DFT results

a tunnelling model on HSE06 + spin-orbit coupling run on substitutional In on Si site 10, coordinated by 4 Ti and 3 Si, on the film side of the interface between Si and amorphous Ti0.50Si0.50 (wide sample 10) finished: log₁₀[ρ_c/(Ω cm²)] = -8.51
a tunnelling model on HSE06 + spin-orbit coupling run on sample 4 of the Si0.5Ge0.5/amorphous Ni0.50(Si,Ge)0.50 junction with Si replaced by P at site 4 of plane 2 (neighbour shell of 1 Ni, 2 Ge and 2 Si) finished: log₁₀[ρ_c/(Ω cm²)] = -8.78
a tunnelling model on HSE06 + spin-orbit coupling run on a-Ti0.33Si0.67/Si interface model 1 with P_Si in plane 5 (site 1, 4 Si in the first shell) finished: log₁₀[ρ_c/(Ω cm²)] = -9.50
a tunnelling model on HSE06 + spin-orbit coupling run on S-doped a-Ti0.50(Si,Ge)0.50/Si0.5Ge0.5 contact (wide sample 3, dopant on Si site 3 in plane 4, coordination: 2 Ge + 2 Si) finished: log₁₀[ρ_c/(Ω cm²)] = -9.21
a tunnelling model on HSE06 + spin-orbit coupling run on Ga_Si at the a-Ti0.50Si0.50/Si contact (sample 6, plane 1, site 3, neighbours: 4 Ti, 2 Si) finished: log₁₀[ρ_c/(Ω cm²)] = -8.33
a tunnelling model on HSE06 + spin-orbit coupling run on substitutional Ga on Ge site 3 of plane 4, with 1 Ge and 3 Si nearest neighbors, in sample 4 of an amorphous Ti0.50(Si,Ge)0.50 contact to Si0.5Ge0.5 finished: log₁₀[ρ_c/(Ω cm²)] = -9.27
a tunnelling model on HSE06 + spin-orbit coupling run on wide sample 3 of the contact of amorphous Ti0.50Si0.50 on silicon with Si replaced by Al at plane 4, site 3 (4 Si neighbours) finished: log₁₀[ρ_c/(Ω cm²)] = -8.58
a tunnelling model on HSE06 + spin-orbit coupling run on substitutional Se on Ge site 3 of plane 5, with 1 Ge and 3 Si nearest neighbors, in sample 4 of an amorphous Ti0.33(Si,Ge)0.67 contact to Si0.5Ge0.5 finished: log₁₀[ρ_c/(Ω cm²)] = -9.40